{"compound": "Re3Nb2", "space_group": "C2/m", "method": "DFT (r2SCAN)", "electronic density of states near the Fermi level (within about 0.2 eV) [states/eV per atom]": 0.709}
{"compound": "Pt2FeMg", "space_group": "P4/mmm", "system": "+0.5% (001) biaxial strain", "method": "DFT (r2SCAN)", "electronic density of states near the Fermi level (within about 0.2 eV) [states/eV per atom]": 0.480, "Fermi-surface average of vF [10⁵ m/s]": 5.185, "degree of spin polarisation around EF [%]": -58.61, "max. atomic spin moment ms [Bohr magnetons]": 3.413, "strain energy per atom [meV atom⁻¹]": 0.596, "avg. in-plane stress (+ = tension) [GPa]": 1.222}
{"compound": "ZrMo5", "space_group": "P4/mmm", "method": "DFT-PBEsol", "electronic density of states near the Fermi level (within about 0.2 eV) [states/eV per atom]": 0.592, "Hill-averaged shear modulus GH [GPa]": 99.17, "Hill-averaged Young's modulus [GPa]": 260.2, "elastic stiffness constant C11 [GPa]": 421.0, "elastic stiffness constant C12 [GPa]": 145.5, "elastic stiffness constant C13 [GPa]": 143.5}
{"compound": "Co3NiSi4", "space_group": "R3", "method": "DFT (r2SCAN)", "electronic density of states near the Fermi level (within about 0.2 eV) [states/eV per atom]": 0.380, "Hill-averaged shear modulus GH [GPa]": 119.8, "Hill-averaged Young's modulus [GPa]": 307.9, "elastic stiffness constant C11 [GPa]": 408.4, "elastic stiffness constant C12 [GPa]": 157.8, "elastic stiffness constant C13 [GPa]": 152.8}